lautite (CuAsS) (#62), (100) facet, 5.6-Å-thick slab by r2SCAN → surface energy 0.5 J/m2
Si3GeC2 (Cc), (010) surface, 5.1 Å film by PET-OMat-S (machine-learned potential) → surface energy 1.3 J/m2
(10-10) Sc2VN3 surface (#164), 10.5-Å-thick slab by PBE (remark: doubtful: it includes the strain energy of another functional's geometry) → surface energy 2.4 J/m2
(010) GaAlSb2 surface (#8), 11.0-Å-thick slab by MACE-MPA-0 (machine-learned potential) → surface energy 0.2 J/m2
(010) Ti2GeSi3 surface (#13), 8.3-Å-thick slab by PBEsol → surface energy 1.7 J/m2
(10-10) wurtzite MgTe surface, 12.0-Å-thick slab by PET-MAD-S 1.6 (machine-learned potential) → surface energy 0.3 J/m2
(100) RuPt surface (#31), 4.1-Å-thick slab by PET-OMat-S (machine-learned potential) → surface energy 2.3 J/m2
Ga2AlPAs2 (Imm2), (010) surface, 4.0 Å film by SCAN (remark: doubtful: it includes the strain energy of another functional's geometry) → surface energy 0.6 J/m2
(100) Fe2SeTe surface (#59), 7.8-Å-thick slab by PBEsol → surface energy 0.6 J/m2
MgAg2 (Immm), (001) surface, 4.4 Å film by PBE (remark: doubtful: it includes the strain energy of another functional's geometry) → surface energy 0.9 J/m2
(100) SiO2 surface (#141), 5.3-Å-thick slab by BKS (force field) → surface energy 3.0 J/m2 [experiment: SiO2 (phase not stated): mean surface energy = 0.287 J/m²]
(11-20) Zn3S2Se surface (#160), 5.8-Å-thick slab by LDA (remark: doubtful: it includes the strain energy of another functional's geometry) → surface energy 0.7 J/m2
TaMoN2 (P-3m1), (10-10) surface, 4.9 Å film by PET-OMat-S (machine-learned potential) → surface energy 1.7 J/m2
(110) zincblende InBi surface, 7.3-Å-thick slab by WC → surface energy 0.4 J/m2
(11-20) CoAgAl surface (#156), 7.0-Å-thick slab by PBEsol (remark: doubtful: it includes the strain energy of another functional's geometry) → surface energy 1.6 J/m2
(010) SnGeSiN4 surface (#11), 6.3-Å-thick slab by PBE+D3(BJ) (remark: doubtful: it includes the strain energy of another functional's geometry) → surface energy 2.0 J/m2
(111) Co surface (#225), 8.0-Å-thick slab by MEAM (force field) → surface energy 1.9 J/m2 [experiment: Co (Fm-3m): mean surface energy = 2.282 J/m² (high temperature, near melting point)]
SrNi2As2 (I4/mmm), (101) surface, 3.8 Å film by PET-OMat-S (machine-learned potential) → surface energy 0.6 J/m2
(110) Pd surface (#225), 8.2-Å-thick slab by LDA → surface energy 2.3 J/m2 [experiment: Pd (fcc, Fm-3m): mean surface energy = 2.1 J/m²]
(001) MoPt2-type VNi2 surface, 15.0-Å-thick slab by LDA → surface energy 3.6 J/m2
(001) rocksalt ScS surface, 15.4-Å-thick slab by SevenNet-0 (machine-learned potential) → surface energy 0.5 J/m2
(110) zincblende InP surface, 12.6-Å-thick slab by LDA (VWN) (remark: doubtful: it includes the strain energy of another functional's geometry) → surface energy 0.8 J/m2 [experiment: surface energy = 0.86 J/m² (single crystal, (110) face, indentation bend fracture)]
(100) MoReNi4 surface (#12), 7.6-Å-thick slab by PET-OMat-S (machine-learned potential) → surface energy 2.4 J/m2
IrCuAl2 (P4/mmm), (110) surface, 6.3 Å film by PBE (remark: doubtful: it includes the strain energy of another functional's geometry) → surface energy 1.5 J/m2